* copper molybdenum oxide (CuMoO3) in P21/m: r²SCAN ΔH_f -1.62 eV per atom
* Ni4Co3V9B18N18Cl32 in Cm: r²SCAN+rVV10 ΔH_f -1.43 eV per atom
* bismuth copper indium selenide (BiCuInSe4) in R3m: r²SCAN+rVV10 ΔH_f -0.43 eV per atom
* molybdenum oxide (Mo10O27) in P2/m: r²SCAN+U ΔH_f -1.90 eV per atom